- HgInPSe (R3m), (11-20) facet, t_film = 8.4 Å: r²SCAN+SOC E_vac − E_VBM 5.60 eV
- EuGeLi2S4 (I-42m), (100) facet, t_film = 13.0 Å: DFT (PBEsol) E_vac − E_VBM 4.45 eV